Calculated properties

crystal  symmetry  system  lab value  method  result
B2 PdMg  -  -  -  WC  density of states within about 0.2 eV of the Fermi energy 0.429 states/eV per atom
tetrairon nitride  Pm-3m  +1% strain applied along the [001] axis  unstrained Fe4N (Pm-3m): ordered moment 2 μB (for Fe, face-centre site)  revPBE  density of states within about 0.2 eV of the Fermi energy 1.262 states/eV per atom; spin polarisation in the vicinity of the Fermi level -34.89 %; max. atomic spin moment m_s 2.924 Bohr magnetons
TaWO₄  I-4m2  -  -  MS2  density of states within about 0.2 eV of the Fermi energy 0.223 states/eV per atom
Au₇Zn  P2/m  +1.5% strain applied along the [010] axis  -  PBEsol  density of states within about 0.2 eV of the Fermi energy 0.300 states/eV per atom; energy relative to the unstrained structure 1.055 meV/atom; σ_uniaxial (tensile > 0) 0.965 GPa